amorphous InGaZnO_x (In/Ga/Zn molar ratio 2/3/1), O atom (bonded to 3 Ga; 3.95 Å from the defect) at interstitial H (charge -1; as a hydroxyl; nearest metals Zn at 2.4 Å, In at 2.5 Å, In at 2.5 Å, In at 2.6 Å and In at 2.9 Å)
functional: LAK on r2SCAN geometries
remark: such values missed their lab check; a learned potential made the glass; metals trap two of the electrons, and in HSE06 such forms are almost never as stable as charge +1; includes a lasting rearrangement of the glass
quadrupole coupling C_Q of ¹⁷O: 6.11 MHz

amorphous InGaZnO4, O atom (bonded to 1 In, 1 Ga and 1 Zn; to 1 In, 1 Ga and 2 Zn without the defect; 3.64 Å from the defect) at interstitial H (charge -1; as a hydroxyl; nearest metals Ga at 2.6 Å, Zn at 2.6 Å, Zn at 2.7 Å, In at 3.0 Å and Ga at 3.2 Å)
functional: r2SCAN
remark: such values missed their lab check; a learned potential made the glass; it may ionize in a larger cell; metals trap two of the electrons, and in HSE06 such forms are almost never as stable as charge +1; includes a lasting rearrangement of the glass
quadrupole coupling C_Q of ¹⁷O: 4.91 MHz
field-gradient asymmetry η: 0.85

amorphous InGaZnO_x (In/Ga/Zn molar ratio 2/1/3), O atom (bonded to 2 In and 1 Ga; 3.92 Å from the defect) at interstitial H (charge -1; as a hydroxyl; nearest metals Zn at 2.4 Å, Ga at 2.5 Å, In at 2.7 Å, In at 2.7 Å and In at 2.7 Å)
functional: r2SCAN
remark: such values missed their lab check; a learned potential made the glass; metals trap two of the electrons, and in HSE06 such forms are almost never as stable as charge +1; includes a lasting rearrangement of the glass
quadrupole coupling C_Q of ¹⁷O: 4.68 MHz
field-gradient asymmetry η: 0.71

amorphous InGaZnO_x (In/Ga/Zn molar ratio 5/1/3), O atom (bonded to 2 In and 2 Zn; 3.98 Å from the defect) at an O vacancy holding one H (charge -1; as H on metal; the missing O was bonded to 2 In, 1 Ga and 1 Zn; nearest metals In at 1.8 Å, In at 1.9 Å, In at 2.7 Å, In at 3.3 Å and Ga at 3.6 Å)
functional: LAK on r2SCAN geometries
remark: such values missed their lab check; a learned potential made the glass; it may ionize in a larger cell; metals trap two of the electrons, and in HSE06 such forms are almost never as stable as charge +1
quadrupole coupling C_Q of ¹⁷O: -1.76 MHz

amorphous InGaZnO_x (In/Ga/Zn molar ratio 1/1/2), O atom (bonded to 2 In, 1 Ga and 1 Zn; 2.69 Å from the defect) at interstitial H (charge +1; as a hydroxyl; nearest metals In at 2.5 Å, In at 2.6 Å, Zn at 2.7 Å, In at 2.8 Å and Zn at 2.8 Å)
functional: HSE06 on r2SCAN geometries
remark: such values missed their lab check; a learned potential made the glass
quadrupole coupling C_Q of ¹⁷O: 2.87 MHz

amorphous In-Ga-Zn oxide (In:Ga:Zn = 1:3:6), O atom (bonded to 1 In, 1 Ga and 2 Zn at 1.84 to 2.34 Å), defect-free, quenched sample 1
functional: r2SCAN
remark: such values missed their lab check; a learned potential made the glass
quadrupole coupling C_Q of ¹⁷O: -3.43 MHz
field-gradient asymmetry η: 0.27

amorphous In-Ga-Zn oxide (In:Ga:Zn = 1:1:4), O atom (bonded to 4 Zn; 2.98 Å from the defect) at interstitial H (charge +1; as a hydroxyl; nearest metals Zn at 2.4 Å, Zn at 2.4 Å, Zn at 2.5 Å, Zn at 2.7 Å and Zn at 2.8 Å)
functional: r2SCAN
remark: such values missed their lab check; a learned potential made the glass
quadrupole coupling C_Q of ¹⁷O: 1.64 MHz
field-gradient asymmetry η: 0.60

amorphous Ga2O3, O atom (bonded to 3 Ga at 1.86 to 1.89 Å) (the highest in coupling of 3 such), undefected host, quenched structure no. 1
functional: r2SCAN with semicore states
remark: such values missed their lab check; a learned potential made the glass
quadrupole coupling C_Q of ¹⁷O: 6.87 MHz

amorphous InGaZnO_x (In/Ga/Zn molar ratio 2/1/1), O atom (bonded to 2 In and 1 Zn; to 2 In and 2 Zn without the defect; 3.34 Å from the defect) at an O vacancy holding two H (charge 0; as two H on metals; the missing O was bonded to 4 In; nearest metals In at 1.9 Å, In at 2.4 Å, In at 2.6 Å, In at 3.5 Å and In at 3.6 Å)
functional: HSE06 on r2SCAN geometries
remark: such values missed their lab check; a learned potential made the glass; includes a lasting rearrangement of the glass
quadrupole coupling C_Q of ¹⁷O: 4.79 MHz

amorphous Ga-Zn mixed oxide with a molar Ga-to-Zn ratio of 5:1, O atom (bonded to 3 Ga; 3.74 Å from the defect) at interstitial H (charge -1; as a hydroxyl; nearest metals Ga at 2.3 Å, Zn at 2.8 Å, Ga at 3.0 Å, Ga at 3.1 Å and Ga at 3.1 Å)
functional: HSE06 on r2SCAN geometries
remark: such values missed their lab check; a learned potential made the glass; metals trap two of the electrons, and in HSE06 such forms are almost never as stable as charge +1
quadrupole coupling C_Q of ¹⁷O: 7.03 MHz

amorphous In2O3, O atom (bonded to 4 In; 2.89 Å from the defect) at an O vacancy (charge 0; the missing O was bonded to 4 In; nearest metals In at 1.6 Å, In at 1.8 Å, In at 2.4 Å, In at 2.5 Å and In at 3.7 Å)
functional: HSE06 on r2SCAN geometries
remark: such values missed their lab check; a learned potential made the glass
quadrupole coupling C_Q of ¹⁷O: 3.20 MHz

amorphous In-Zn mixed oxide with a molar In-to-Zn ratio of 1:5, O atom (bonded to 4 Zn at 1.91 to 1.95 Å), undefected host, quenched structure no. 1
functional: r2SCAN
remark: such values missed their lab check; a learned potential made the glass
quadrupole coupling C_Q of ¹⁷O: 0.76 MHz
field-gradient asymmetry η: 0.70

amorphous In-Ga-Zn oxide (In:Ga:Zn = 1:3:2), O atom (bonded to 1 In, 1 Ga and 1 Zn at 1.83 to 2.08 Å), defect-free, quenched sample 7
functional: HSE06 on r2SCAN geometries
remark: such values missed their lab check; a learned potential made the glass
quadrupole coupling C_Q of ¹⁷O: 5.20 MHz

amorphous In-Zn mixed oxide with a molar In-to-Zn ratio of 1:3, O atom (bonded to 2 In and 2 Zn; 3.08 Å from the defect) at an O vacancy (charge +2; the missing O was bonded to 2 In and 2 Zn; nearest metals Zn at 1.8 Å, Zn at 2.4 Å, In at 2.6 Å, Zn at 2.6 Å and In at 2.7 Å)
functional: HSE06 on r2SCAN geometries
remark: such values missed their lab check; a learned potential made the glass
quadrupole coupling C_Q of ¹⁷O: -3.84 MHz

amorphous In-Ga-Zn oxide (In:Ga:Zn = 3:1:1), O atom (bonded to 3 In and 1 Ga at 1.85 to 2.43 Å), defect-free, quenched sample 1
functional: HSE06 on r2SCAN geometries
remark: such values missed their lab check; a learned potential made the glass
quadrupole coupling C_Q of ¹⁷O: 3.06 MHz

amorphous Ga-Zn oxide (Ga:Zn = 1:2), O atom (bonded to 1 Ga and 3 Zn; 3.21 Å from the defect) at interstitial H (charge +1; as a hydroxyl; nearest metals Zn at 2.3 Å, Ga at 2.4 Å, Ga at 2.8 Å, Zn at 3.0 Å and Zn at 3.1 Å)
functional: HSE06 on r2SCAN geometries
remark: such values missed their lab check; a learned potential made the glass; includes a lasting rearrangement of the glass; the sign means little, as η is near 1
quadrupole coupling C_Q of ¹⁷O: -3.27 MHz